DFT results

LiMg6GaO8 (#123), under uniaxial strain of -1% in the [110] direction
functional: DFT (PBE)
ε_s: 15

CoNiSi2 (#31), +2% (001) biaxial strain, out-of-plane dimension fixed
functional: DFT (PBEsol)
mean nearest-neighbour distance: 2.281 angstrom
distance from cobalt to the closest atom in its first coordination shell: 2.294 angstrom
maximum first-shell bond length around cobalt: 2.733 angstrom

zinc blende Sn0.5Ge0.5, [111] axis strained by +1%, remaining dimensions unchanged
functional: DFT (PBE)
electronic density of states near the Fermi level (within about 0.2 eV): 0.064 states/eV per atom
E(ε) − E(0): 0.686 meV/atom
uniaxial stress (+ tensile, − compressive): 0.859 GPa

Cd3HgZn2Se6 (#8)
functional: r2SCAN meta-GGA
m_h* (harmonic average over directions): 0.225 m_e

GaBN2 (#115)
functional: r2SCAN meta-GGA
v_t (polycrystal): 5.845 km/s
Debye characteristic temperature from elastic data: 946.4 K

ScAlAs2 (#160)
functional: DFT (PBE)
enthalpy of formation: -0.6 eV atom⁻¹

Ca2ZrGeO6 (#38)
functional: MACE-MPA-0 (machine-learned potential)
remark: doubtful: it relaxed to a cell whose proportions differ from the given one's by over 8%
enthalpy of formation: -2.8 eV atom⁻¹

TaW3O8 (#47), biaxial ε_∥ = -2.25%, (100) plane
functional: DFT (PBEsol)
electronic density of states near the Fermi level (within about 0.4 eV): 0.408 states/eV per atom
E(ε) − E(0): 22.25 meV/atom
half-trace of the in-plane stress tensor (compression negative): -13.70 GPa